Calculated properties

AlN (aluminum nitride), Os at the Al position (OsAl), charge 0, spin 1/2, about Cs symmetry, nucleus: Al with 4 N at 1.88 to 1.90 Å, 3.15 Å from the atom with the most spin, mean of 2 alike by PBEsol on HSE06 geometries -> aluminum-27 nuclear quadrupole coupling eQV_zz/h -1.87 MHz, spin-up minus spin-down electron count in the atom's Voronoi cell 0.009 electrons
alpha-alumina, Zr at the Al position next to Hf at the Al position (ZrAl–HfAl), charge +1, spin 1/2, about C3 symmetry, nucleus: Al with 6 O at 1.81 to 2.01 Å, 3.65 Å from the atom with the most spin, mean of 3 alike by r²SCAN on HSE06 geometries -> aluminum-27 nuclear quadrupole coupling eQV_zz/h 2.49 MHz, spin-up minus spin-down electron count in the atom's Voronoi cell 0.001 electrons